First-principles data

Crystal & Symmetry & System & Functional & Result \\
\hline
scheelite-type SmAsO$_4$ & - & under uniaxial strain of -3.6% in the [100] direction & MACE-MPA-0 (machine-learned potential) & strain energy E$_s$ 7.588 meV/atom; stress along the uniaxial loading direction (positive for tension) -5.079 GPa \\
In$_2$AlGaO$_6$ & R3 & +2.4% (0001) biaxial strain, out-of-plane dimension fixed & PET-OMAD-S+D3(BJ) (machine-learned potential) & strain energy E$_s$ 18.69 meV/atom; mean biaxial stress (tension positive) 11.04 GPa \\
2D layered Cs$_3$Sb$_2$I$_9$ & - & (0001)-plane biaxial strain: +0.8% & DFT (PBE) & strain energy E$_s$ 0.256 meV/atom; mean biaxial stress (tension positive) 0.109 GPa \\
ScGe$_2$SbTe$_5$ & P3m1 & (0001)-plane biaxial strain: +2.4% & DFT (LDA) & strain energy E$_s$ 8.299 meV/atom; mean biaxial stress (tension positive) 2.038 GPa \\
CoCu & P$\bar{6}$m2 & under uniaxial strain of +2% in the [11$\bar{2}$0] direction & MEAM (force field) & strain energy E$_s$ 2.566 meV/atom; stress along the uniaxial loading direction (positive for tension) 3.452 GPa \\
sinoite (Si$_2$N$_2$O) & - & (010)-plane biaxial strain: -1.2% & DFT (PBEsol) & strain energy E$_s$ 3.677 meV/atom; mean biaxial stress (tension positive) -3.868 GPa \\
TiSiC$_2$ & P3m1 & (0001)-plane biaxial strain: +1% & DFT (r2SCAN) & strain energy E$_s$ 2.140 meV/atom; mean biaxial stress (tension positive) 3.266 GPa \\
W2Mo2SSe7 & Cm & -0.75% biaxial strain in the (100) plane & CHGNet 0.3.0+D3(BJ) (machine-learned potential) & strain energy E$_s$ 1.512 meV/atom; mean biaxial stress (tension positive) -1.673 GPa \\